Simulation summary

r2SCAN on r2SCAN+rVV10 geometries gives a surface Al atom (bonded to F and 3 O; 1.6 Å below the adsorbate-free surface's top heavy atom) beside intact adsorbed H2O2 on F/a-Al2O3 at 7.2 F atoms nm⁻² (coverage 0.90 per nm²) (remark: one small patch, and a learned potential made the glass; the surface is metastable, as it has a lower form; a bond of the surface opens) a Bader charge of Al (ground state) of 2.50 e and a Bader charge of Al (with the core hole, counting its charge) of 2.96 e.